Crystal	Space group	experimental value	Theory	Formation energy [eV/atom]
zinc titanium oxide ZnTiO₃	Imma, No. 74	ZnTiO3 (R-3): formation enthalpy -309.1 kcal/mol (298 K)	DFT (PBEsol)	-2.36
NaCl-type LaAs	-	formation enthalpy -73 kcal/mol (NaCl structure)	DFT (PBE)	-1.57